DFT results

r2SCAN meta-GGA run on (010)-oriented SrS3 surface (Aea2), 4.0 Å film finished: surface energy = 0.35 J/m2
MS1 run on (001)-oriented RhBiSe surface (P213), 9.4 Å film (remark: doubtful: it includes the strain energy of another functional's geometry) finished: surface energy = 0.82 J/m2